DFT results

[rev-vdW-DF2] solid Fe(C14H16) (C14H16 has SMILES CC(CCc1ccc[cH-]1)c1ccc[cH-]1), molecular crystal, space group P21/c, 4 formula units per primitive cell: mean Fe-C bond length = 2.029 Å, shortest intermolecular C-H contact = 2.55 Å, shortest intermolecular H-H contact = 2.22 Å, shortest intermolecular C-C contact = 3.59 Å, shortest intermolecular Fe-C contact = 4.21 Å